First-principles data

first intermediate along the pathway for aqueous Sc–N cleavage by H3PO4 in ScN modeled as the Sc(OH)2(H2O)-NHSc(OH)2(H2O) cluster, 3 further explicit waters, etchant at 1 mol/L, a path on which the metal first binds the new group; at this point: with the bond whole and a new group other than water on the metal; B3LYP-D4/C-PCM; r(Sc–N_leaving) 2.206 Å
gaseous Sc(NH2)⁻, doublet, anion of: amidoscandium; ωB97X-D3(BJ); distance between the scandium and nitrogen atoms 2.068 Å
TS1 (Sc(OH)2(H2O)-NHSc(OH)2(H2O) + H3PO4, Sc–N cleavage, ScN cluster model, aq.), 3 further explicit waters, etchant at 1 mol/L, a path on which the metal first binds the new group; at this point: Sc-O forms; B3LYP-D4/C-PCM; r(Sc–N_leaving) 2.178 Å; magnitude of the imaginary vibrational frequency 78 cm-1; Sc···O distance for the bond being formed 3.089 Å; bond angle between the attacking and departing groups 79 °
gas-phase ligand exchange via proton transfer ScCl3 + HN(CH3)2 → Sc(N(CH3)2)Cl2 + HCl; ωB97X-D3(BJ); length of the newly formed Sc–N bond in the first product 1.93 Å; Mayer bond index for the Sc-N bond formed in the first product 1.08; partial atomic charge (Hirshfeld) on Sc in product 1 0.68 e; H-Cl bond length in the second product (bond formed by the reaction) 1.28 Å; Mayer's bond order for the new hydrogen-chlorine bond in the second-listed product 0.99
gaseous Sc(NH2)2⁺, singlet, cation of: diamidoscandium; ωB97X-D3(BJ); center-to-ligand Sc-N separation 1.905 Å; θ(N–Sc–N) 112 °